S on O's site near the interface of amorphous HfO2 on monolayer MoS2 (1.2 Å into the amorphous HfO2 from interface 1, at a site bonded to 3 Hf) was studied in TASK (remark: one site in one model; shallow levels aren't counted; includes a wider rearrangement of the stack; a more oxidized form may be more stable; a charge that is stable in HSE06 wasn't tried in r2SCAN), where its stable charge q (E_F at the ML MoS2 VBM) equals 6 e and its equilibrium charge state (E_F at the 1L-MoS2 CBM) equals 0.00 e.

a near-interface V_S–H defect in an a-Al2O3/ML MoS2 stack (distance to interface 1 = 1.5 Å, in 1L-MoS2) was studied in r2SCAN+rVV10 (remark: one site in one model; shallow levels aren't counted; the passivant doesn't stay bonded at the defect; its depth differs with its charge), where its stable charge q (E_F at the ML MoS2 VBM) equals 1 e and its equilibrium charge state (E_F at the 1L-MoS2 CBM) equals -1 e.